## Rb$_{2}$PdS$_{2}$ (space group Immm, No. 71)
HSE results
calculated VBM–CBM gap: 2.27 eV

## Ga$_{2}$AlBAs$_{4}$ (space group P$\bar{4}$2m, No. 111)
DFT-LDA results
lowest zone-center optical phonon frequency (negative if imaginary): 79.96 cm⁻¹

## Cs$_{4}$Sn$_{4}$Br$_{5}$Cl$_{7}$ (space group Pm, No. 6)
rev-vdW-DF2 results
formation energy: -1.61 eV atom⁻¹

## BaSrPt2Ga2Sn4 (space group Amm2)
AM05 results
average volume per atom: 24.1 A^3/atom

## HgCu2Bi (space group Pmmn)
HSE results
average volume per atom: 20.1 A^3/atom

## Ca2RhPt3 (space group R-3m), +6.75% shear strain between [1-100] and [0001]
PBEsol+DMFT results
highest long-lived on-site d-electron moment in the paramagnetic (PM) phase: 0.054 Bohr magnetons
largest instantaneous d-electron local moment: 1.125 Bohr magnetons
quasiparticle mass enhancement: 1.058

## TiV$_{3}$C$_{2}$P$_{2}$ (space group P3m1, No. 156)
GGA-PBEsol results
lowest zone-center optical phonon frequency (negative if imaginary): 169.6 cm⁻¹
phonon-limited basal-plane resistivity at 300 K: 24.88 μΩ·cm
phonon contribution to the c-axis resistivity at 300 K: 20.42 μΩ·cm
EPC constant λ: 0.276
mean free path of electrons at 300 K: 7.918 nm

## KNaRb2Se2 (space group P4mm)
GGA-PBEsol results
remark: without LO-TO splitting
maximum zone-center phonon frequency (no LO-TO splitting): 183 cm⁻¹